{"formula": "Ta2HfW5", "sg": "Pmm2", "xc": "PET-OMAD-S (machine-learned potential)", "volume [Å³ per atom]": 16.9}
{"formula": "ordered MgS0.5Se0.5", "sg": "P-4m2", "case": "ε_[001] = +1.2%, uniaxial", "xc": "PBEsol on HSE06 bands + SOC", "electron mobility at 300 K (mean over directions) [cm²/(V s)]": 240.8, "electron mobility at 300 K (along the stress) [cm²/(V s)]": 248.8, "electron mobility at 300 K (across the stress, on average) [cm²/(V s)]": 236.9, "hole mobility at 300 K (mean over directions) [cm²/(V s)]": 14.31, "hole mobility at 300 K (along the stress) [cm²/(V s)]": 8.306, "hole mobility at 300 K (across the stress, on average) [cm²/(V s)]": 17.32}
{"formula": "HgHf2Ti", "sg": "P4/mmm", "case": "with the lattice vectors of MgHf2Ti", "xc": "HSE06", "mean Fermi velocity [10⁵ m/s]": 2.117}
{"formula": "Bi5SbO8S", "sg": "P1", "xc": "r2SCAN", "formation energy [eV per atom]": -1.19}
{"formula": "CuBSe2", "sg": "C2/m", "xc": "PBEsol+DMFT", "largest lasting moment of a d shell in the paramagnet [μB]": 0.014, "largest instantaneous moment of a d shell [μB]": 0.435, "mass enhancement of the quasiparticles": 1.007}
{"formula": "Cd2Zn3STe4", "sg": "R3m", "xc": "LDA", "formation energy [eV per atom]": -0.42}
{"formula": "plumbous oxide", "sg": "P42/mnm", "experiment": "PbO (phase not stated): band gap 1.9 eV (298 K)", "xc": "WC", "calculated band gap [eV]": 0.00}
{"formula": "ordered Mo0.75W0.25O3", "sg": "Cm", "case": "-1.2% equibiaxial strain in (001)", "xc": "PET-MAD-S 1.6 (machine-learned potential)", "energy relative to the unstrained cell [meV/atom]": 2.213, "mean in-plane stress, positive in tension [GPa]": -2.201}